{"formula": "ordered Mg0.5Zn0.5S", "sg": "P3m1", "case": "superlattice, 1/1 stacking", "xc": "BLYP+U", "bulk modulus [GPa]": 55}
{"formula": "CuNiO2", "sg": "P-4m2", "case": "2 + 2 superlattice", "xc": "r2SCAN", "bulk modulus [GPa]": 188}
{"formula": "wurtzite GeC", "sg": "P63mc", "xc": "GFN1-xTB (tight binding)", "bulk modulus [GPa]": 160}
{"formula": "ScZrLaSi", "sg": "Amm2", "case": "superlattice, 1/1 stacking", "xc": "PET-MAD-S 1.6 (machine-learned potential)", "bulk modulus [GPa]": 61}
{"formula": "ordered ZrSi0.5Ge0.5", "sg": "P21/c", "case": "superlattice, 2/2 stacking", "xc": "PET-MAD-S 1.6 (machine-learned potential)", "bulk modulus [GPa]": 122}
{"formula": "MgBaSbH", "sg": "P4/nmm", "xc": "PET-OMat-S (machine-learned potential)", "bulk modulus [GPa]": 29}
{"formula": "FeCu3S4", "sg": "P-43m", "xc": "PBEsol", "bulk modulus [GPa]": 45}
{"formula": "Pb2AuPdY4", "sg": "P-1", "case": "superlattice, 2/2 stacking", "xc": "PET-OMAD-S (machine-learned potential)", "bulk modulus [GPa]": 69}
{"formula": "PdCoB2", "sg": "P21/c", "case": "superlattice, 2/2 stacking", "xc": "PBEsol", "bulk modulus [GPa]": 282}
{"formula": "MgAl2Se2S2", "sg": "C2", "case": "1 + 1 superlattice", "xc": "PET-OMAD-S (machine-learned potential)", "bulk modulus [GPa]": 38}
{"formula": "AlN", "sg": "F-43m", "xc": "r2SCAN", "bulk modulus [GPa]": 212, "measured": "AlN (wurtzite, P63mc): bulk modulus 220 GPa"}
{"formula": "Ga2ZnIr2Co2Fe", "sg": "P4mm", "case": "superlattice, 1/1 stacking", "xc": "LDA", "bulk modulus [GPa]": 246}
{"formula": "IrCoLiSi", "sg": "R-3m", "case": "superlattice, 2/2 stacking", "xc": "r2SCAN", "bulk modulus [GPa]": 217}
{"formula": "In2NiAg", "sg": "P-6m2", "xc": "PBEsol", "bulk modulus [GPa]": 91}
{"formula": "Zn2C", "sg": "Fm-3m", "xc": "r2SCAN", "bulk modulus [GPa]": 146}
{"formula": "NbSeS", "sg": "R3m", "case": "superlattice, 1/1 stacking", "xc": "HSE06+D3(BJ)", "bulk modulus [GPa]": 62}
{"formula": "GaScY2C", "sg": "P4/mmm", "xc": "PET-OMAD-S (machine-learned potential)", "bulk modulus [GPa]": 85}
{"formula": "PbSnPt6", "sg": "Fm-3m", "case": "superlattice, 1/1 stacking", "xc": "PET-OMat-S (machine-learned potential)", "bulk modulus [GPa]": 180}
{"formula": "Nb2CoIrSi2", "sg": "P-4m2", "case": "1 + 1 superlattice", "xc": "r2SCAN", "bulk modulus [GPa]": 212}
{"formula": "Zn2RbCsP2", "sg": "P-3m1", "xc": "PET-OMat-S (machine-learned potential)", "bulk modulus [GPa]": 33}
{"formula": "SrCaPd2Ga", "sg": "P2", "case": "2 + 2 superlattice", "xc": "PET-OMat-S (machine-learned potential)", "bulk modulus [GPa]": 52}
{"formula": "Zn2SiGeP4", "sg": "Pm", "case": "superlattice, 1/1 stacking", "xc": "MACE-MPA-0 (machine-learned potential)", "bulk modulus [GPa]": 79}
{"formula": "ZrTiSi", "sg": "P4/nmm", "case": "1 + 1 superlattice", "xc": "PBEsol", "bulk modulus [GPa]": 124}
{"formula": "Au3Pd3Mo2", "sg": "Pmmn", "case": "superlattice, 2/2 stacking", "xc": "EAM (force field)", "bulk modulus [GPa]": 154}